Simulation summary

We ran HSE06 on cubic perovskite cesium calcium fluoride and found that its theoretical band gap is 9.33 eV. We ran PBEsol on CrWVO$_6$ (space group P-42$_1$m, No. 113) and found that its theoretical band gap is 0.00 eV. When a 2D sheet of Ba$_2$SnGeTe$_4$ is calculated with GLLB-SC, the theoretical band gap is 0.72 eV. We ran HSE06@PBE on MgAg$_2$SiS$_4$ (space group I-4, No. 82) and found that its theoretical band gap is 2.96 eV. When Ta$_5$NbP$_6$ (space group P-6, No. 174) is calculated with BLYP, the theoretical band gap is 0.00 eV. We ran HSE06@PBE on SnPtS$_4$ (space group C2/m, No. 12) ((001) in-plane biaxial strain of +3%) and found that its theoretical band gap is 1.31 eV. We ran PBE on FeNiSn$_2$ (space group P6/mmm, No. 191) and found that its theoretical band gap is 0.00 eV. We ran revPBE on NbWIr$_6$ (space group P-6m2, No. 187) (+1% [0001] uniaxial strain) and found that its theoretical band gap is 0.00 eV. We ran PBE on TiNbGa$_2$ (space group Pmmm, No. 47) ((001) in-plane biaxial strain of -0.75%) and found that its theoretical band gap is 0.00 eV. When Pb$_3$Mg$_3$S$_2$Se$_4$ (space group P4mm, No. 99) is calculated with r2SCAN, the theoretical band gap is 1.33 eV. When BaAl2HfO6 (space group P4/mmm) is calculated with rev-vdW-DF2, the theoretical band gap is 2.10 eV. When AlSn2N (space group P63/mmc) is calculated with WC, the theoretical band gap is 0.00 eV. When a 2D sheet of GeBiSbS$_4$ is calculated with HSE06@PBE, the theoretical band gap is 1.18 eV. When YPb$_3$ (space group Pm-3m, No. 221) is calculated with LDA, the theoretical band gap is 0.00 eV. Experiment gives it a band gap of 0 eV (L1_2, a metal, no gap). When Mg$_3$VO$_4$ (space group Pm-3m, No. 221) is calculated with PBEsol, the theoretical band gap is 0.70 eV. When sinoite (disilicon dinitride oxide) ((001) in-plane biaxial strain of -2.4%) is calculated with GW (G0W0@PBEsol), the theoretical band gap is 7.50 eV.